{"compound": "Ti10B3C3Si4", "space_group": "P2/m, no. 10", "method": "r²SCAN", "ΔE_f [eV/atom]": -0.74}
{"compound": "Pd2AgSn", "space_group": "Fm-3m", "method": "HSE06", "remark": "doubtful: it includes the strain energy of another functional's geometry", "ΔE_f [eV/atom]": -0.53}
{"compound": "Ti2Ag5", "space_group": "I4/mmm", "method": "r2SCAN+rVV10", "remark": "doubtful: it includes the strain energy of another functional's geometry", "ΔE_f [eV/atom]": -0.03}
{"compound": "LuAlH5F", "space_group": "I4mm, no. 107", "method": "PBEsol+D3(BJ)", "ΔE_f [eV/atom]": -0.77}
{"compound": "Au2Sn3", "space_group": "R-3c, no. 167", "method": "r²SCAN", "ΔE_f [eV/atom]": -0.06}
{"compound": "Sc3Pt2Ag3", "space_group": "P-62m", "method": "r²SCAN", "ΔE_f [eV/atom]": -0.76}
{"compound": "In3GaSe4", "space_group": "P3m1, no. 156", "method": "PET-OMat-S+D3(BJ) (machine-learned potential)", "ΔE_f [eV/atom]": -0.49}
{"compound": "La2CuAuIn6", "space_group": "Amm2, no. 38", "method": "HSE06", "ΔE_f [eV/atom]": -0.54}
{"compound": "Y2Ni3Cu", "space_group": "P6_3/mmc, no. 194", "method": "r²SCAN", "ΔE_f [eV/atom]": -0.33}
{"compound": "Ga5AlN3As3", "space_group": "P31m, no. 157", "method": "vdW-DF-cx", "remark": "doubtful: it includes the strain energy of another functional's geometry", "ΔE_f [eV/atom]": -0.26}
{"compound": "Hf3Zr3CoAlIn", "space_group": "P-6", "method": "r²SCAN", "ΔE_f [eV/atom]": -0.28}
{"compound": "Hg2Zn3Se2S2Te", "space_group": "Pm, no. 6", "method": "r²SCAN", "ΔE_f [eV/atom]": -0.52}
{"compound": "Pb2Sn2S3Se", "space_group": "R-3m, no. 166", "method": "GGA-PBEsol", "ΔE_f [eV/atom]": -0.51}
{"compound": "La3Al3Si", "space_group": "Imm2, no. 44", "method": "GGA-PBEsol", "ΔE_f [eV/atom]": -0.49}
{"compound": "HfZrRuRh", "space_group": "F-43m, no. 216", "method": "GGA-PBEsol", "ΔE_f [eV/atom]": -0.73}
{"compound": "Mg3SiS", "space_group": "Imma", "method": "MACE-MPA-0 (machine-learned potential)", "ΔE_f [eV/atom]": -0.42}